DFT results

| compound | system | functional | remark | N 1s binding energy (referenced to the vacuum level of the adsorbate-free surface, calibrated to one measured line) [eV] |
|---|---|---|---|---|
| amorphous Al2O3 surface at a coverage of 7.2 OH per nm² | N atom (bonded to 2 C and Zr, and to Al of the surface) of intact adsorbed Zr(NEtMe)4, at a coverage of 0.45/nm² | r²SCAN ΔSCF on r²SCAN+rVV10 geometries | its lab check passed, but had no case like this; one small patch, and a learned potential made the glass; the surface is metastable, as it has a lower form; at best metastable, as a reacted form is lower; a bond of the surface opens | 403.34 |